DFT results

Within r2SCAN, orthorhombic SrNb2O6 (Pbam) is found to have a stiffness matrix element C11 of 189 GPa, a stiffness matrix element C12 of 112 GPa, a stiffness matrix element C13 of 113 GPa, a stiffness matrix element C22 of 128 GPa, a stiffness matrix element C23 of 60.5 GPa and a stiffness matrix element C33 of 352 GPa.

Ca2LaRuO6 (P-1) was studied in r2SCAN, where its stiffness matrix element C45 equals 7.8 GPa, its stiffness matrix element C46 equals 3.6 GPa and its stiffness matrix element C56 equals 3.6 GPa.

Within r2SCAN, tetragonal Ag2TiSiO5 (P4/nmm) is found to have a stiffness matrix element C11 of 199 GPa, a stiffness matrix element C12 of 97.0 GPa, a stiffness matrix element C13 of 92.5 GPa, a stiffness matrix element C33 of 166 GPa, a stiffness matrix element C44 of 8.2 GPa and a stiffness matrix element C66 of 49.1 GPa.

hexagonal Bi2Ta3S6 (P6_3/mcm) was studied in r2SCAN, where its stiffness matrix element C11 equals 159 GPa, its stiffness matrix element C12 equals 51.8 GPa, its stiffness matrix element C13 equals 26.8 GPa, its stiffness matrix element C33 equals 157 GPa and its stiffness matrix element C44 equals 8.5 GPa.

Within r²SCAN+U, Mo2O5 (I-4) is found to have a stiffness matrix element C11 of 239 GPa, a stiffness matrix element C12 of 108 GPa, a stiffness matrix element C13 of 82.6 GPa, a stiffness matrix element C33 of 275 GPa, a stiffness matrix element C44 of 36.7 GPa and a stiffness matrix element C66 of 66.9 GPa.

BaGeN2 (Cmce) was studied in r2SCAN, where its stiffness matrix element C11 equals 221 GPa, its stiffness matrix element C12 equals 46.1 GPa, its stiffness matrix element C13 equals 51.8 GPa, its stiffness matrix element C22 equals 125 GPa, its stiffness matrix element C23 equals 72.0 GPa and its stiffness matrix element C33 equals 204 GPa.

Within r2SCAN, orthorhombic Mo2RuAl (Immm) is found to have a stiffness matrix element C44 of 107 GPa, a stiffness matrix element C55 of 153 GPa and a stiffness matrix element C66 of 151 GPa.

Cs2Rb2IrO4 (C2/m) was studied in r2SCAN, where its stiffness matrix element C11 equals 45.6 GPa, its stiffness matrix element C12 equals 22.5 GPa, its stiffness matrix element C13 equals 15.8 GPa, its stiffness matrix element C22 equals 72.4 GPa, its stiffness matrix element C23 equals 12.6 GPa and its stiffness matrix element C33 equals 54.9 GPa.

Within r2SCAN, hexagonal BaPt3Al2 (P6/mmm) is found to have a stiffness matrix element C11 of 198 GPa, a stiffness matrix element C12 of 73.6 GPa, a stiffness matrix element C13 of 97.8 GPa, a stiffness matrix element C33 of 229 GPa and a stiffness matrix element C44 of 62.5 GPa.

Within r2SCAN, monoclinic Na3Sc2(PO4)3 (Cc) is found to have a stiffness matrix element C44 of 45.7 GPa, a stiffness matrix element C55 of 62.9 GPa, a stiffness matrix element C66 of 53.3 GPa, a stiffness matrix element C15 of 14.2 GPa, a stiffness matrix element C25 of -7.2 GPa and a stiffness matrix element C35 of 6.3 GPa.

orthorhombic LaAg2Al5 (Immm) was studied in r2SCAN, where its stiffness matrix element C44 equals 31.1 GPa, its stiffness matrix element C55 equals 48.0 GPa and its stiffness matrix element C66 equals 52.9 GPa.

ScCo2Ga3 (Cmcm) was studied in r2SCAN, where its stiffness matrix element C11 equals 198 GPa, its stiffness matrix element C12 equals 77.4 GPa, its stiffness matrix element C13 equals 56.4 GPa, its stiffness matrix element C22 equals 202 GPa, its stiffness matrix element C23 equals 71.1 GPa and its stiffness matrix element C33 equals 224 GPa.

Within r2SCAN, orthorhombic HfNiRuZn (Pmmm) is found to have a stiffness matrix element C11 of 257 GPa, a stiffness matrix element C12 of 176 GPa, a stiffness matrix element C13 of 150 GPa, a stiffness matrix element C22 of 258 GPa, a stiffness matrix element C23 of 122 GPa and a stiffness matrix element C33 of 263 GPa.

triclinic Co3(SeO3)3·H2O (P-1) was studied in r²SCAN+U, where its stiffness matrix element C45 equals -3.0 GPa, its stiffness matrix element C46 equals -3.1 GPa and its stiffness matrix element C56 equals -1.4 GPa.

Within r2SCAN, orthorhombic YCu2 (Imma) is found to have a stiffness matrix element C44 of 13.6 GPa, a stiffness matrix element C55 of 26.7 GPa and a stiffness matrix element C66 of 11.6 GPa.

Within r²SCAN+U, monoclinic AlV3O6 (C2) is found to have a stiffness matrix element C11 of 258 GPa, a stiffness matrix element C12 of 110 GPa, a stiffness matrix element C13 of 99.4 GPa, a stiffness matrix element C22 of 246 GPa, a stiffness matrix element C23 of 105 GPa and a stiffness matrix element C33 of 260 GPa.

Within r²SCAN+U+rVV10, triclinic FeSb2F8 (P-1) is found to have a stiffness matrix element C11 of 48.4 GPa, a stiffness matrix element C12 of 25.5 GPa, a stiffness matrix element C13 of 20.8 GPa, a stiffness matrix element C22 of 59.2 GPa, a stiffness matrix element C23 of 43.2 GPa and a stiffness matrix element C33 of 96.1 GPa.

rhombohedral LiPtF6 (R-3) was studied in r2SCAN, where its stiffness matrix element C15 equals 0.0 GPa.

Within r2SCAN, tetragonal V2NiIr9 (P4/mmm) is found to have a stiffness matrix element C11 of 526 GPa, a stiffness matrix element C12 of 234 GPa, a stiffness matrix element C13 of 240 GPa, a stiffness matrix element C33 of 530 GPa, a stiffness matrix element C44 of 237 GPa and a stiffness matrix element C66 of 270 GPa.

Within r2SCAN, monoclinic Sc2Ti4Al3N3 (C2/c) is found to have a stiffness matrix element C44 of 93.1 GPa, a stiffness matrix element C55 of 93.7 GPa, a stiffness matrix element C66 of 120 GPa, a stiffness matrix element C15 of 2.4 GPa, a stiffness matrix element C25 of 0.6 GPa and a stiffness matrix element C35 of -0.4 GPa.

trigonal Sr6Rh2Au (P-31m) was studied in r2SCAN, where its stiffness matrix element C11 equals 39.8 GPa, its stiffness matrix element C12 equals 20.2 GPa, its stiffness matrix element C13 equals 18.5 GPa, its stiffness matrix element C33 equals 36.9 GPa, its stiffness matrix element C44 equals 11.4 GPa and its stiffness matrix element C15 equals 0.7 GPa.

Within r2SCAN, Na2CaP4O12 (P4/nbm) is found to have a stiffness matrix element C11 of 127 GPa, a stiffness matrix element C12 of 54.4 GPa, a stiffness matrix element C13 of 37.4 GPa, a stiffness matrix element C33 of 112 GPa, a stiffness matrix element C44 of 39.7 GPa and a stiffness matrix element C66 of 64.8 GPa.

cubic SrNi4In (F-43m) was studied in r2SCAN, where its stiffness matrix element C11 equals 159 GPa, its stiffness matrix element C12 equals 90.4 GPa and its stiffness matrix element C44 equals 46.3 GPa.

tetragonal Hf3In4 (P4/mbm) was studied in r2SCAN, where its stiffness matrix element C11 equals 160 GPa, its stiffness matrix element C12 equals 38.5 GPa, its stiffness matrix element C13 equals 54.3 GPa, its stiffness matrix element C33 equals 171 GPa, its stiffness matrix element C44 equals 30.8 GPa and its stiffness matrix element C66 equals 37.8 GPa.